Calculated properties

FrI6InLuRb (No. 216) | r2SCAN (remark: doubtful: the cell and its end members may not have kept one structure) | energy of mixing from Fr2LuInI6 and Rb2LuInI6 in the Fm-3m structure: 0.115 meV/atom
AgCs4Cu3 (No. 25), (001)-plane biaxial strain: +2% | PBEsol (remark: doubtful) | energy relative to the unstrained cell: 1.878 meV/atom
Cd2O8Sn3 (No. 12) | PBEsol (remark: doubtful) | mean electronic relative permittivity: 4.473 | long-wavelength refractive index (mean over directions): 2.115
BiInO2Y6 (No. 225), -0.5% uniaxial strain parallel to [110] | PBEsol | lowest optical phonon at the zone centre (negative if imaginary): 68.34 cm⁻¹
BaPtCd3 (I4mm) | PBEsol (remark: without LO-TO splitting) | highest zone-center phonon: 147 cm⁻¹
BrCdI2K (No. 123) | PBEsol | volume: 37.4 Å³ per atom
Ga2Al3As3Sb2 (Imm2) | HSE06 | volume: 25.4 Å³ per atom
CoNiPt2 (No. 10), +2.4% equibiaxial strain in (001), other strain components zero | r2SCAN | density of states within about 0.2 eV of the Fermi level: 0.532 states/eV per atom | mean Fermi velocity: 4.977 10⁵ m/s | spin polarisation near the Fermi level: -34.51 % | largest spin moment on one atom: 2.143 μB | energy relative to the unstrained cell: 23.57 meV/atom | mean in-plane stress, positive in tension: 11.01 GPa
F3In (No. 167) | PET-OMAD-S (machine-learned potential) | elastic constant C44: 33.84 GPa | highest zone-centre vibration of the computed cell: 585.4 cm⁻¹ | Poisson's ratio (Hill average): 0.095 | longitudinal speed of sound in a polycrystal: 3.115 km/s | transverse speed of sound in a polycrystal: 2.084 km/s | elastic Debye temperature: 273.0 K
Fr2H3Rb (No. 139) | PBEsol | volume: 30.2 Å³ per atom
I6Pb2V (No. 12), using the VSn2I6 cell parameters | LDA | magnetic moment: 0.33 μB per atom
Mg3O4Sn (No. 115) | HSEsol+SOC | theoretical band gap: 0.38 eV
HP1-SiS2 (P21/c), +2.4% uniaxial strain along [010] | HSE06+D3 | theoretical band gap: 4.36 eV
PbLaKSeTe2 (Cmcm) | WC (remark: doubtful) | electron effective mass: 1.24 electron masses
Co2HfSi2 (I4/mmm), +2.4% shear strain between [100] and [001] | HSE06 (remark: without LO-TO splitting) | highest zone-center phonon: 534 cm⁻¹
Hf3Pt2SSe9 (No. 156) | LDA | theoretical band gap: 0.00 eV
Se2Te2VZr (No. 10) | r2SCAN+rVV10+SOC | density of states within about 0.2 eV of the Fermi level: 0.341 states/eV per atom | largest spin moment on one atom: 1.707 μB | largest orbital moment on one atom, in size: 0.016 μB
SSe7V2W2 (No. 156) | rVV10 | elastic constant C13: 13.55 GPa | elastic constant C33: 52.77 GPa | elastic constant C44: 11.09 GPa | largest spin moment on one atom: 0.926 μB | Poisson's ratio (Hill average): 0.256
CuSbTe (No. 62) | BLYP | volume: 31.6 Å³ per atom
SrNiTeO6 (P312), +2.4% biaxial strain in the (0001) plane | r2SCAN | energy relative to the unstrained cell: 12.92 meV/atom | mean in-plane stress, positive in tension: 6.398 GPa
Ga2LiNaSe4 (No. 82) | PBEsol | static dielectric constant: 8.9
ordered As0.5P1.5Bi (No. 8) | r2SCAN+D3(BJ) (remark: doubtful: the cell and its end members may not have kept one structure) | energy of mixing from AsP5 and AsBi5 in the Cm structure: 82.23 meV/atom
AlCaMgZn (No. 216) | PBEsol (remark: without LO-TO splitting) | highest zone-center phonon: 257 cm⁻¹
Cd3S4SeZn2 (No. 160), ε = -1.5% along [11-20], all other strain components zero | PBEsol | theoretical band gap: 0.66 eV
O3SiZn (No. 2) | optB88-vdW | formation energy: -2.30 eV per atom; vs observed: O3SiZn (phase not stated): formation enthalpy = -1262 kJ/mol, or -2.616 eV/atom
Hf2PdW (No. 123) | BEEF-vdW | volume: 18.5 Å³ per atom
AuHf2Pt (No. 65) | LDA | density of states within about 0.2 eV of the Fermi level: 0.887 states/eV per atom | mean Fermi velocity: 4.523 10⁵ m/s
FeGaGe (No. 216) | PBEsol (remark: without LO-TO splitting) | highest zone-center phonon: 224 cm⁻¹
Sr3CaCl8 (I4/mmm) | HSE06 | lowest optical phonon at the zone centre (negative if imaginary): 24.75 cm⁻¹
ScRhAu2 (P4/mmm) | r2SCAN | lowest optical phonon at the zone centre (negative if imaginary): 93.82 cm⁻¹
Hf2PtV3 (No. 166) | r2SCAN (remark: without LO-TO splitting) | highest zone-center phonon: 330 cm⁻¹
Al2C4Ta3Ti3 (No. 164) | PBEsol | volume: 12.8 Å³ per atom